Crystal  Space group  System  Method  Remark  Result  experiment
Ba3 Ni1 O4  R-3c, rhombohedral  -  DD-r²SCANH  -  calculated widest gap near the Fermi level 4.111 eV; calculated gap between filled and empty levels 4.111 eV; largest spin moment on one atom 1.573 μB  -
Cl2 N2 O4 Pd1 Rb2  Cmce, orthorhombic  substitutional sulfur impurity at the oxygen site, 1/16 substitution  HSE06  -  calculated widest gap near the Fermi level 3.124 eV; calculated gap between filled and empty levels 3.124 eV  -
wurtzite gallium arsenide  -  substitutional bismuth impurity at the arsenic site, 1/24 substitution  PBEsol  -  calculated widest gap near the Fermi level 0.285 eV; calculated gap between filled and empty levels 0.285 eV  undoped GaAs (F-43m): band gap 1.35 eV (direct)
KBOC  R3m, rhombohedral  substitutional cesium impurity at the potassium site, 1/9 substitution  B3LYP  doubtful: the cell isn't fully relaxed  calculated widest gap near the Fermi level 7.076 eV; calculated gap between filled and empty levels 7.076 eV  -
strontium zirconate  C2/m, monoclinic  neutral zirconium interstitial, 40-site supercell  DSH  doubtful: the moment doesn't fit the electron count, so bands are partly filled on this k-mesh  calculated widest gap near the Fermi level 3.732 eV; calculated gap between filled and empty levels 0.000 eV; net spin moment of the cell 1 μB; largest spin moment on one atom 0.370 μB  -
Au4 S3 Tl2  Pmmn, orthorhombic  neutral hydrogen in an interstitial position, 36-site supercell  MS0  -  calculated widest gap near the Fermi level 1.184 eV; calculated gap between filled and empty levels 0.000 eV  undoped Au4 S3 Tl2 (phase not stated): band gap 1.63 eV (direct)
Hg2 Mg1 Se5 Zn2  I-4m2, tetragonal  substitutional copper impurity at the zinc site, 1/10 substitution  vdW-DF  doubtful: the moment doesn't fit the electron count, so bands are partly filled on this k-mesh  calculated widest gap near the Fermi level 0.553 eV; calculated gap between filled and empty levels 0.000 eV  -
double perovskite Sr2AlTaO6  Fm-3m  Rb substituting for Sr, 1 in 8  optB88-vdW  -  calculated widest gap near the Fermi level 3.689 eV; calculated gap between filled and empty levels 0.000 eV  -
Ac1 Cs1 Te2  R-3m, rhombohedral  substitutional antimony impurity at the tellurium site, doped with 12.5% antimony  HSE06  doubtful: the cells may be in different spin or electronic states, so their differences needn't come from the stated change  calculated widest gap near the Fermi level 1.582 eV; calculated gap between filled and empty levels 0.000 eV  -
Hf3 O8 V1  C2/m, monoclinic  -  PBEsol0  doubtful  calculated widest gap near the Fermi level 3.401 eV  -
Ge1 Si6 Sn1  P3m1, trigonal  -  B1WC  -  calculated widest gap near the Fermi level 0.594 eV; calculated gap between filled and empty levels 0.594 eV  -
Mo4S2Se3Te3  P1  neutral Te-on-S antisite (site 2 of 2), 24-atom cell  r²SCAN0  -  calculated widest gap near the Fermi level 1.938 eV; calculated gap between filled and empty levels 1.938 eV  -
Li2Ba2ZrS5  C2/m  -  PBEsol  -  calculated widest gap near the Fermi level 0.839 eV; calculated gap between filled and empty levels 0.839 eV  -
lanthanum(III) selenide  R-3c, rhombohedral  -  WC  -  calculated widest gap near the Fermi level 2.244 eV; calculated gap between filled and empty levels 2.244 eV  La2Se3 (I-43d): band gap 2.3 eV
Ga3 In1 P2 Sb2  C2, monoclinic  substitutional aluminum impurity at the indium site, 1/4 substitution  HSE06  -  calculated widest gap near the Fermi level 1.383 eV; calculated gap between filled and empty levels 1.383 eV  -
Ag1 Cl7 Rb2  C2/m, monoclinic  -  HSE06  -  calculated widest gap near the Fermi level 1.856 eV; calculated gap between filled and empty levels 1.641 eV  -
Al3 As5 In4 P2  P1, triclinic  neutral arsenic-on-aluminum antisite (next to 4 As), 28-site supercell  DD-RSH-CAM  -  calculated widest gap near the Fermi level 0.480 eV; calculated gap between filled and empty levels 0.480 eV  -
Bi1 Cs1 Na1 Tl1  R3m, rhombohedral  neutral thallium interstitial, 32-site supercell  MS0  -  calculated widest gap near the Fermi level 0.529 eV; calculated gap between filled and empty levels 0.000 eV  -
magnesium tetraboride  Pnma, orthorhombic  substitutional copper impurity at the magnesium site, 1/8 substitution  HSE06  -  calculated widest gap near the Fermi level 0.392 eV; calculated gap between filled and empty levels 0.000 eV  -
AgAlTe2  I-42d  Ti substituting for Al, 25% Ti  PBEsol  doubtful  calculated widest gap near the Fermi level 0.638 eV  undoped AgAlTe2 (chalcopyrite, I-42d): band gap 2.2 eV
Ag1 Rb1 Se2 Zn1  C2/m, monoclinic  -  DD-r²SCANH  -  calculated widest gap near the Fermi level 3.139 eV; calculated gap between filled and empty levels 3.139 eV  -
In2Al2NP3  Pmm2  As substituting for P (site 1 of 2), 1 in 12  PBE0  -  calculated widest gap near the Fermi level 1.416 eV; calculated gap between filled and empty levels 1.416 eV  -
Sc4In3N7  R3  Lu substituting for Sc (site 1 of 2), 12.5% Lu  HSE06  -  calculated widest gap near the Fermi level 3.012 eV; calculated gap between filled and empty levels 3.012 eV  -
Ba3 Ca1 O9 Ru2  P63/mmc, hexagonal  neutral calcium-on-barium antisite (site 1 of 2), 30-site supercell  GW (G0W0 from r²SCAN)  not the ground state; doubtful: a missing or small moment may come from starting with too little spin, or none  calculated widest gap near the Fermi level 1.673 eV; calculated gap between filled and empty levels 1.673 eV  -
Hg1 Pb7 Te8  Pmmm, orthorhombic  substitutional aluminum impurity at the lead site (site 2 of 4), 1/14 substitution  HSE06  -  calculated widest gap near the Fermi level 0.229 eV; calculated gap between filled and empty levels 0.000 eV  -
Mg1 Se2 Te1 Zn2  P3m1, trigonal  -  LC-ωPBE  -  calculated widest gap near the Fermi level 5.885 eV; calculated gap between filled and empty levels 5.885 eV  -
zincblende zinc oxide  -  substitutional arsenic impurity at the oxygen site, 1/16 substitution  PBEsol  -  calculated widest gap near the Fermi level 0.407 eV; calculated gap between filled and empty levels 0.000 eV  undoped ZnO (zinc blende, F-43m): band gap 3.27 eV
ZnTe  F-43m  Cr substituting for Zn, 1 in 16  HSE06  -  calculated widest gap near the Fermi level 1.547 eV; calculated gap between filled and empty levels 0.000 eV; net spin moment of the cell 4 μB; largest spin moment on one atom 3.926 μB  undoped ZnTe (F-43m): band gap 2.26 eV (298 K)
Ag2 Cl6 Na1 Sc1  R3, rhombohedral  -  r2SCAN  -  calculated widest gap near the Fermi level 3.084 eV; calculated gap between filled and empty levels 3.084 eV  -
Cl3 K1 Tc1  Cc, monoclinic  substitutional selenium impurity at the chlorine site (site 1 of 6), 1/24 substitution  DD-RSH-CAM  doubtful  calculated widest gap near the Fermi level 3.434 eV  -
Sn2GeSeTe2  P3m1  neutral Se vacancy (next to 3 Ge and 3 Sn), 48-atom cell  r²SCANh  -  calculated widest gap near the Fermi level 0.288 eV; calculated gap between filled and empty levels 0.217 eV  -
Pb2AlTaO6  R-3  Ge substituting for Al, 1 in 4  vdW-DF-cx  doubtful: the moment doesn't fit the electron count, so bands are partly filled on this k-mesh  calculated widest gap near the Fermi level 2.672 eV; calculated gap between filled and empty levels 0.000 eV  -